Simulation summary

With r2SCAN meta-GGA, we obtain for Ge3 Pd4 Sr2 Zn1 (P-4m2, No. 115) a Sr 4d partial density of states at the Fermi level per eV per Sr atom of 0.48, a Pd 4d partial density of states at the Fermi level per eV per Pd atom of 0.30, a Zn 3d partial density of states at the Fermi level per eV per Zn atom of 0.009, a Ge 4s partial density of states at the Fermi level per eV per Ge atom of 0.050 and a Ge 4p partial density of states at the Fermi level per eV per Ge atom of 0.72. With r2SCAN meta-GGA, we obtain for Ca1 Mg14 Ti1 (Pm, No. 6) a Ca 3d partial density of states at the Fermi level per eV per Ca atom of 0.64 and a Ti 3d partial density of states at the Fermi level per eV per Ti atom of 1.10. With r2SCAN meta-GGA, we obtain for Ga1 Mg1 Y1 Zn1 (F-43m, No. 216) an Y 4d partial density of states at the Fermi level per eV per Y atom of 0.40, a Zn 3d partial density of states at the Fermi level per eV per Zn atom of 0.004, a Ga 4s partial density of states at the Fermi level per eV per Ga atom of 0.051 and a Ga 4p partial density of states at the Fermi level per eV per Ga atom of 0.16. With r2SCAN+rVV10, we obtain for Nb1 Te2 (P63/mmc, No. 194) a Nb 4d partial density of states at the Fermi level per eV per Nb atom of 0.59, a Te 5s partial density of states at the Fermi level per eV per Te atom of 0.007 and a Te 5p partial density of states at the Fermi level per eV per Te atom of 0.14. Calculations on Al2 Rh3 Zr1 (P4/mmm, No. 123) with r2SCAN meta-GGA yield a Zr 4d partial density of states at the Fermi level per eV per Zr atom of 0.89, a Rh 4d partial density of states at the Fermi level per eV per Rh atom of 0.32 and an Al 3p partial density of states at the Fermi level per eV per Al atom of 0.14. With r2SCAN meta-GGA, we obtain for SrAl2Sn2 (P-3m1) a Sr 4d partial density of states at the Fermi level per eV per Sr atom of 0.10, an Al 3p partial density of states at the Fermi level per eV per Al atom of 0.059, a Sn 5s partial density of states at the Fermi level per eV per Sn atom of 0.018 and a Sn 5p partial density of states at the Fermi level per eV per Sn atom of 0.12. With r2SCAN meta-GGA, we obtain for C1 La3 Sn1 (P-1, No. 2) a La 5d partial density of states at the Fermi level per eV per La atom of 0.80, a La 4f partial density of states at the Fermi level per eV per La atom of 0.088, a Sn 5s partial density of states at the Fermi level per eV per Sn atom of 0.011, a Sn 5p partial density of states at the Fermi level per eV per Sn atom of 0.23 and a C 2p partial density of states at the Fermi level per eV per C atom of 0.10. Calculations on Fe1 Ni2 (Immm, No. 71) with r2SCAN meta-GGA yield a Fe 3d partial density of states at the Fermi level per eV per Fe atom of 0.46 and a Ni 3d partial density of states at the Fermi level per eV per Ni atom of 0.57. With r2SCAN meta-GGA, we obtain for Pd1 Pt1 Ti1 Zn1 (F-43m, No. 216) a Ti 3d partial density of states at the Fermi level per eV per Ti atom of 1.22, a Pd 4d partial density of states at the Fermi level per eV per Pd atom of 0.35, a Pt 5d partial density of states at the Fermi level per eV per Pt atom of 0.41 and a Zn 3d partial density of states at the Fermi level per eV per Zn atom of 0.007. With r2SCAN meta-GGA, we obtain for PdPt9Al2 (P4/mmm) a Pd 4d partial density of states at the Fermi level per eV per Pd atom of 0.75, a Pt 5d partial density of states at the Fermi level per eV per Pt atom of 0.93 and an Al 3p partial density of states at the Fermi level per eV per Al atom of 0.11. Calculations on Ca2PtAl3 (R-3m) with r2SCAN meta-GGA yield a Ca 3d partial density of states at the Fermi level per eV per Ca atom of 0.40, a Pt 5d partial density of states at the Fermi level per eV per Pt atom of 0.23 and an Al 3p partial density of states at the Fermi level per eV per Al atom of 0.38. With r2SCAN meta-GGA, we obtain for Ba5 Sn2 (Ibam, No. 72) a Ba 5d partial density of states at the Fermi level per eV per Ba atom of 0.17, a Sn 5s partial density of states at the Fermi level per eV per Sn atom of 0.006 and a Sn 5p partial density of states at the Fermi level per eV per Sn atom of 0.086.